Computed values

With HSE06, we obtain for rhombohedral CaHgBr₂ (R3̄m) (on the lattice of CaHgI2) a theoretical smallest direct gap of 4.517 eV.
With HSE12, we obtain for tetragonal HfTiN₂O (I4mm) a theoretical smallest direct gap of 2.926 eV.